the gas-phase reaction CuCp(vtms) → CuCp + SiMe3(vinyl) (vtms: vinyltrimethylsilane) was studied in PBE0-D3(BJ), where its smallest Cu-C interatomic distance to the leaving ligand in the reactant equals 1.981 angstrom, its longest Cu-C bond length to the leaving ligand in the reactant equals 1.986 angstrom, its overall Wiberg-Mayer bond order between the leaving ligand and the rest of the complex equals 0.77, its Σq_Bader over the atoms of the leaving ligand, reactant state equals -0.08 e and its D_e to unrelaxed fragments equals 224 kJ mol⁻¹. Within RPBE//rev-vdW-DF2, NiCl(ads) on NiAl(110) with Al/Ni termination (remark: the same calculation in rev-vdW-DF2 missed its lab check) is found to have a formation energy with Ni(s), HCl(g) and H2(g) as reference states of -0.21 eV. An In atom (with a share of the trapped electrons; neighbours O at 2.18, 2.25, 2.25 and 2.26 Å; nearest metal In at 3.08 Å; 1.91 Å from the defect) at an O vacancy holding one H (charge -1; as H on metal; the missing O was bonded to 3 In; nearest metals In at 1.8 Å, In at 1.9 Å, In at 2.2 Å, In at 3.5 Å and In at 3.5 Å) in In2O3 in the amorphous state was studied in DFT-r2SCAN (remark: a learned potential made the glass; it may ionize in a larger cell; metals trap two of the electrons, and in HSE06 such forms are almost never as stable as charge +1), where its increase in s-electron count within the atomic sphere relative to the same atom without the defect equals 0.17. Si3Ge (P-4m2) with a substitutional In concentration of 2.5×10²⁰/cm³ (2.08% of Ge lattice sites) (ordered alloy, periodic array of neutral dopants, at the undoped r2SCAN lattice) was studied in DFT-r2SCAN (remark: not checked against measurements), where its mean normal strain (ε_xx + ε_yy + ε_zz)/3 on freeing the cell equals 0.082 %, its fractional change in the c lattice constant if the supercell were relaxed equals 0.160 %, its strain ⊥ c expected on cell optimisation equals 0.043 %, its dopant lattice expansion coefficient β = (Δa/a)/N equals 3.28 Å³ and its calculated shift in band-gap energy when only the dopants' lattice strain is included equals 0.000 eV.